DFT results

compound, space group, theory, alloy formation enthalpy from the P-3m1 parent compounds CV₂ and CMo₂ [meV/atom]
C₂V₃Mo, P-3m1, RPA@r²SCAN, -17.30